Simulation summary

- InMg2LiTe4 [I-42m, No. 121]: an optimally tuned hybrid with spin-orbit coupling theoretical electronic band gap 3.07 eV
- ZrGd3O5N [Cmc2_1, No. 36]: HSE06 hybrid DFT theoretical electronic band gap 3.03 eV
- Li2CaTiO4 [Pmn21]: HSE06 hybrid DFT theoretical electronic band gap 6.45 eV
- Ga3ScO6 [Cm, No. 8]: r2SCAN meta-GGA theoretical electronic band gap 3.47 eV
- Pd5AcSi [P4/mmm, No. 123]: r2SCAN meta-GGA theoretical electronic band gap 0.00 eV
- BaHfB2O6 [R-3c, No. 167]: an optimally tuned hybrid with spin-orbit coupling theoretical electronic band gap 8.10 eV
- ULiO3F [Pnma, No. 62]: HSE06 hybrid DFT theoretical electronic band gap 3.63 eV
- 4H-ZnSe [P63mc]: HSE06 hybrid DFT theoretical electronic band gap 2.50 eV; vs measured: ZnSe (F-43m): band gap = 2.67 eV (300 K, direct)
- Al2InNaSe4 [I422, No. 97]: DD-r2SCANH with spin-orbit coupling theoretical electronic band gap 2.53 eV
- normal spinel magnesium aluminum oxide: GW (G0W0@r2SCAN) theoretical electronic band gap 8.74 eV
- NiCu8Ge3 [P63]: HSE06 hybrid DFT theoretical electronic band gap 0.00 eV
- Ga4Co14Fe12Rb [P4/mmm, No. 123]: r2SCAN meta-GGA theoretical electronic band gap 0.00 eV